First-principles data

crystal  case  theory  remark  result
F at the Σ19 (116)[1-10] symmetric tilt grain boundary in bcc W  one solute atom per 0.62 nm²  DFT-PBEsol  only its sign in r2SCAN was checked against measurements  Rice-Wang change in work of separation per solute atom, solute left in its as-cleaved position (negative if embrittling) -2.94 eV
reaction Ru(EtCp)2* → Ru(cyclo[C(CH2CH3)CCHCHCH])(EtCp)* + H* on Ru(10-15) precovered with 1.2 (EtCp) per nm²  in-plane cell area 1.69 nm²  harmonic transition-state theory on RPBE//rev-vdW-DF2  an adsorbate's ring lies on the surface, and has nearly left its metal; an adsorbed state may be short-lived; may be too fast, as any rise to the separated fragments isn't counted; the reactant is unbound in this method, so this means little  log10(k1/s⁻¹), forward step, T = 200 °C 5.1; log10(k1/s⁻¹), forward step, T = 300 °C 6.4; log10(k1/s⁻¹), forward step, T = 400 °C 7.4